DFT results

| formula | space group | functional | enthalpy of formation [eV/atom] |
|---|---|---|---|
| CdPbTeO6 | P312 | LAK | -1.3 |